Computed values

Task: estimate the transition-state theory on rev-vdW-DF2 on r2SCAN+rVV10 geometries result for one Kr atom in a-MgAl2O4 (remark: not checked against measurements; a learned potential made the glass; uncertain by an order of magnitude or more; a real film may be far more permeable; in some cells a lower path may be missing, or the top is approximate, as no saddle converged).
Answer: median log10 gas permeability over 5 cells (mol·m⁻¹·s⁻¹·Pa⁻¹, dilute limit, 25 °C) -112.6, median log10 gas permeability over 5 cells (mol·m⁻¹·s⁻¹·Pa⁻¹, dilute limit, 200 °C) -76.4 and median log10 gas permeability over 5 cells (mol·m⁻¹·s⁻¹·Pa⁻¹, dilute limit, 400 °C) -58.0

Q: What does HSE06 give for Hf on Al's site next to interstitial H in α-Al2O3 (R-3c) (in its lowest form at each charge) (remark: not checked against measurements)?
A: The relaxation volume of the defect with charge 0 is 12.7 Å3, the rate of change of formation energy with (001) in-plane biaxial tensile strain at charge 0 is -432 meV/% and the dE_f/dε (uniaxial stress ∥ [100], tensile ε > 0, q = 0) is -151 meV/%.

Task: estimate the binary-encounter-Bethe (BEB) theory on Hartree-Fock orbitals with an ωB97M-V threshold result for gaseous SiF2ClI (name: chlorodifluoroiodosilane) (remark: this method missed its lab check).
Answer: σ_max (total electron-impact ionization) 11.4 Å²

Task: estimate the r2SCAN result for an O atom (bonded to 3 In; to 4 In without the defect; 1.56 Å from the defect) at interstitial H (charge -1; as a hydroxyl; nearest metals In at 2.5 Å, In at 2.5 Å, In at 2.6 Å, In at 2.8 Å and In at 3.2 Å) in a-InGaO (In:Ga = 3:1) (remark: such values missed their lab check; a learned potential made the glass; metals trap two of the electrons, and in HSE06 such forms are almost never as stable as charge +1; includes a lasting rearrangement of the glass; the sign means little, as η is near 1).
Answer: ¹⁷O quadrupole coupling C_Q (eQV_zz/h) -2.07 MHz and quadrupolar asymmetry 0.92

Task: estimate the LAK on r2SCAN+rVV10 geometries result for γ-InSe (R3m) with As on 6.25% of the Se sites (1.1×10²¹ cm⁻³) (bulk layered crystal, periodic array of neutral dopants, site beside 3 In (in its layer's lower half, along z), at the undoped r2SCAN+rVV10 lattice, site symmetry 3m, no spin-orbit coupling) (remark: not checked against measurements; another form is close in energy, and other methods may prefer it).
Answer: energy shift of the top of the valence band on doping, with the cores of the host atoms lined up 0.245 eV, valence-band-edge spectral weight after doping 92 %, VBM weight on As 9.2 %, doping-induced conduction band edge shift (aligned at the host cores) 0.090 eV, unfolded weight at the conduction band edge Ec 95 % and As character at the bottom of the conduction band 1.5 %

Q: What does r2SCAN give for a periodically ordered alloy containing 1 Bi_P per 8 P lattice sites in indium phosphide (F-43m, #216) (neutral In8P7Bi cell of symmetry F-43m, in tension along [111], other stresses relaxed)?
A: The length of the most stretched In–P bond at 12.5% tensile strain is 2.901 Å, the length of the most stretched In–P bond at 15% tensile strain is 3.024 Å, the length of the most stretched In–P bond at 16.2% tensile strain is 3.097 Å and the length of the most stretched In–P bond at 17.5% tensile strain is 3.204 Å.

Task: estimate the ωB97M-V//ωB97X-D3(BJ) result for the Rh(CH3)(CO)2···In(CH3)2Cl product complex formed by gas-phase ligand exchange between RhCl(CO)2 and In(CH3)3 (singlet) (remark: not checked against measurements).
Answer: H_rel (298 K, separated reactants as zero) -168.9 kJ mol⁻¹

Q: What does transition-state theory on r2SCAN+rVV10 give for the reaction O-Ta(NMe2)4* + H2S → O-Ta(NMe2)3(SH)* + HNMe2 (co-reactant's ligand exchange; following O-H* + Ta(NMe2)5 → O-Ta(NMe2)4* + HNMe2; the grafted Ta is bonded to one O of the surface) on (101)-oriented alpha-cristobalite SiO2 with a silanol number of 4.9 OH/nm2 (all single silanols) (1.63 nm² cell) (remark: this method missed its lab check on barriers; a lower path may exist)?
A: The log10 of the barrier-crossing rate in s⁻¹ per vacant site from the gas phase at 300 °C and 1 Torr is 4.7, the log10 of the barrier-crossing rate in s⁻¹ per vacant site from the gas phase at 400 °C and 1 Torr is 4.3, the lg(k/s⁻¹) for passage over the barrier from the adsorbed state at 100 °C is 10.8, the lg(k/s⁻¹) for passage over the barrier from the adsorbed state at 200 °C is 10.9, the lg(k/s⁻¹) for passage over the barrier from the adsorbed state at 300 °C is 11.0 and the lg(k/s⁻¹) for passage over the barrier from the adsorbed state at 400 °C is 11.0.